Computed values

Neutral Va_O (site 1 of 2) in Na2LiN3O6 (No. 8) (24-site supercell) was studied in GGA-PBEsol, where its mean outward shift of the defect site's first shell of neighbours equals -0.343 Å and its largest shift of a host atom equals 0.429 Å. Neutral Va_Br in K2BrCl (No. 123) (32-site supercell) was studied in GGA-PBEsol, where its mean outward shift of the defect site's first shell of neighbours equals -0.006 Å and its largest shift of a host atom equals 0.037 Å. Within PBE+D3(BJ), a neutral Se-on-W antisite (next to 3 S and 3 Se) in W2S3Se (P3m1) (24-atom cell) is found to have a mean outward shift of the defect site's first shell of neighbours of 0.071 Å and a largest shift of a host atom of 0.159 Å. Within GGA-PBEsol, neutral Va_V (next to 4 C and 2 N) in V4C3N (No. 221) (32-site supercell) is found to have a mean outward shift of the defect site's first shell of neighbours of -0.016 Å and a largest shift of a host atom of 0.089 Å. Within GGA-PBE, neutral Zr_Ta in ZrTaC2 (No. 166) (28-site supercell) is found to have a mean outward shift of the defect site's first shell of neighbours of 0.049 Å and a largest shift of a host atom of 0.050 Å. Within GGA-PBEsol, neutral Va_F in Cs2MnF6 (No. 225) (36-site supercell) is found to have a mean outward shift of the defect site's first shell of neighbours of -0.026 Å and a largest shift of a host atom of 0.232 Å. Within r²SCAN, a neutral Si vacancy in Hf3Si2 (P4/mbm) (30-atom cell) is found to have a mean outward shift of the defect site's first shell of neighbours of 0.001 Å and a largest shift of a host atom of 0.034 Å. Neutral Va_As in GaAl3AsSb3 (No. 160) (32-site supercell) was studied in r²SCAN, where its mean outward shift of the defect site's first shell of neighbours equals -0.165 Å and its largest shift of a host atom equals 0.879 Å.